HSE06 run on O vacancy with added Se near the amorphous Al₂O₃/amorphous InGaZnO₄ interface, 0.6 Å into the a-Al₂O₃ from interface 1 (remark: one site in one model; this method missed its lab check) finished: isotropic Se-77 hyperfine coupling of the atom with the most spin (charge state +3) = 57.3 MHz